bare NiSi(010), in the setting Pnma, whose b is the shortest axis, recoil ejection of Si from the surface, kick along the outward normal to the Si atom, which has 4 Si-Ni and 1 Si-Si bonds to the surface and lies 0.01 Å below the highest atom, 1.13 nm² cell at 0 K, one trajectory after a recoil of 7.208 eV by r2SCAN molecular dynamics => normal kinetic energy of the Si atom at 77.07 fs 0.86 eV, normal kinetic energy of the Si atom at 102.76 fs 0.46 eV, normal kinetic energy of the Si atom at 135.76 fs 0.23 eV